* delta-MoN (P63mc), neutral N vacancy (site 2 of 2), 32-atom cell, N-rich: PET-OMat-S (machine-learned potential) E_form 2.0 eV
* AlGaNP (R3m, no. 160), neutral antisite Ga on the P sublattice (GaP), 28-atom supercell, referenced to the pure elements: PET-OMat-S (machine-learned potential) E_form 2.3 eV
* Hg2SSe (P-4m2), neutral S vacancy, 32-atom cell, from the pure elements: DFT-PBEsol E_form 1.3 eV
* 2H-WS2 (P63/mmc), neutral W-on-S antisite, 24-atom cell, S-rich: rev-vdW-DF2 E_form 9.3 eV
* 1T-TiS2 (P-3m1), neutral Ti interstitial, under +1.5% of biaxial strain in the (0001) plane, 27-atom cell, S-rich: PBE+D3(BJ) E_form 1.1 eV
* Al3As3GaSb (R3m, no. 160), neutral antisite As on the Al sublattice (AsAl), 32-atom supercell, referenced to the pure elements: DFT-r2SCAN E_form 2.3 eV
* NbO (Pm-3m, no. 221), neutral O monovacancy (VO), O-rich environment, 24 atoms per supercell: MACE-MPA-0 (machine-learned potential) E_form 5.8 eV
* MgZn2O3 (P3m1), neutral Zn vacancy (site 2 of 4), 36-atom cell, from the pure elements: MACE-MPA-0 (machine-learned potential) E_form 4.4 eV
* Ga5Pd (I4/mcm, no. 140), neutral Pd monovacancy (VPd), Pd-rich environment, 24 atoms per supercell: DFT-PBE (remark: doubtful: it includes the strain energy of another functional's geometry) E_form 1.6 eV
* Ge3N8Si3 (Cc, no. 9), neutral N monovacancy (VN) (site 2 of 8), 28-atom supercell, referenced to the pure elements: MACE-MPA-0 (machine-learned potential) E_form 3.8 eV
* Al4MoTi (Amm2, no. 38), neutral Al monovacancy (VAl) (site 2 of 4), 36-atom supercell, -1% in-plane biaxial strain, (010)-oriented in the ordered crystal's frame, pure-element reservoirs: DFT (LDA) (remark: doubtful: it includes the strain energy of another functional's geometry) E_form 1.7 eV
* Al2AsGa2P3 (Pmm2, no. 25), neutral antisite Ga on the Al sublattice (GaAl), 32-atom supercell, referenced to the pure elements: DFT-PBE E_form 0.4 eV
* Na4LiF5 (R-3m), neutral Li-on-Na antisite (site 2 of 2), 30-atom cell, from the pure elements: SevenNet-0 (machine-learned potential) E_form -0.3 eV
* AlGa3P4 (P3m1, no. 156), neutral antisite Al on the Ga sublattice (AlGa) (site 3 of 3), 32-atom supercell, referenced to the pure elements: MACE-MPA-0 (machine-learned potential) E_form -0.4 eV
* In2Mg (C2/m, no. 12), neutral Mg monovacancy (VMg), In-rich environment, 27 atoms per supercell: DFT (LDA) (remark: doubtful: it includes the strain energy of another functional's geometry) E_form 0.5 eV
* AlGaIn2O6 (P-6m2, no. 187), neutral antisite Al on the In sublattice (AlIn), 30-atom supercell, referenced to the pure elements: DFT-PBEsol (remark: doubtful: it includes the strain energy of another functional's geometry) E_form -2.8 eV
* GeSi3Ti4 (Fmmm, no. 69), neutral Ti monovacancy (VTi) (site 1 of 2), 32-atom supercell, referenced to the pure elements: DFT-PBE E_form 1.6 eV
* rock-salt GaN (Fm-3m), neutral N interstitial, 32-atom cell, Ga-rich: DFT-PBEsol (remark: doubtful: it includes the strain energy of another functional's geometry) E_form 3.5 eV
* MoS4Zr (Pmma, no. 51), neutral Zr monovacancy (VZr), 24-atom supercell, referenced to the pure elements: MACE-MPA-0 (machine-learned potential) (remark: doubtful: it includes the strain energy of another functional's geometry) E_form 5.8 eV
* rock-salt CsI, neutral Cs monovacancy (VCs), Cs-rich environment, 32 atoms per supercell: MACE-MPA-0 (machine-learned potential) E_form 2.2 eV
* TiSSe, neutral Se vacancy in a sheet, 36-atom cell, from the pure elements: DFT-r2SCAN (remark: doubtful: it includes the strain energy of another functional's geometry) E_form 1.5 eV
* Al6NP5 (P31m, no. 157), neutral P monovacancy (VP) (site 1 of 2), 36-atom supercell, referenced to the pure elements: PET-OMat-S (machine-learned potential) E_form 3.2 eV
* AlAsBiIn (Pm, no. 6), neutral antisite In on the Al sublattice (InAl) (site 1 of 2), 32-atom supercell, referenced to the pure elements: DFT-PBE E_form 0.1 eV
* Ge3C (P3m1), neutral C vacancy (site 1 of 2), 32-atom cell, C-rich: DFT-PBEsol E_form -0.5 eV
* BaPd2PAs (P4/mmm), neutral Pd-on-P antisite, 30-atom cell, from the pure elements: DFT-PBE (remark: doubtful: it includes the strain energy of another functional's geometry) E_form 0.6 eV
* chalcopyrite As2GeZn, neutral Zn monovacancy (VZn), 32-atom supercell, referenced to the pure elements: DFT-PBE (remark: doubtful: it includes the strain energy of another functional's geometry) E_form 1.6 eV
* Cs2HF (R-3m), neutral Cs vacancy, 28-atom cell, from the pure elements: PET-OMat-S (machine-learned potential) E_form 1.9 eV
* ThPt2 (Fd-3m), neutral Th vacancy, 24-atom cell, Pt-rich: DFT-PBEsol E_form -2.6 eV
* defect chalcopyrite In2Se4Zn, neutral antisite Zn on the In sublattice (ZnIn) (site 1 of 2), 35-atom supercell, referenced to the pure elements: DFT (LDA) (remark: doubtful: it includes the strain energy of another functional's geometry) E_form 1.2 eV
* HfO8Si2Zr (I-4, no. 82), neutral antisite Hf on the Si sublattice (HfSi) (site 2 of 2), 24-atom supercell, referenced to the pure elements: PW91 (remark: doubtful: it includes the strain energy of another functional's geometry) E_form -1.3 eV
* TaNb2Ru9 (P4/mmm), neutral Ta-on-Nb antisite, 24-atom cell, from the pure elements: revPBE (remark: doubtful: it includes the strain energy of another functional's geometry) E_form -0.2 eV
* KNiPS4 (P42/mnm), neutral Ni vacancy (site 2 of 2), 28-atom cell, from the pure elements: WC (remark: doubtful: it includes the strain energy of another functional's geometry) E_form 1.8 eV